molybdenum diarsenide (space group C2/m, no. 12), C2 before optimization by HSE06 hybrid DFT (remark: doubtful: it includes the strain energy of another functional's geometry) → energy difference ΔE with respect to the C2/m phase 0.02 meV atom⁻¹
Ga2O3 (space group R3m) by r2SCAN meta-GGA → energy difference ΔE with respect to the C2/m phase 86.55 meV atom⁻¹
aluminum niobate (space group I4₁md, no. 109) by DFT-LDA (remark: doubtful: it includes the strain energy of another functional's geometry) → energy difference ΔE with respect to the C2/m phase 44.50 meV atom⁻¹
GaNbO4 (space group Pnc2) by r2SCAN+rVV10 → energy difference ΔE with respect to the C2/m phase 1.36 meV atom⁻¹
indium sulfide (space group C2/c, no. 15) by DFT-LDA (remark: doubtful: it includes the strain energy of another functional's geometry) → energy difference ΔE with respect to the C2/m phase 62.48 meV atom⁻¹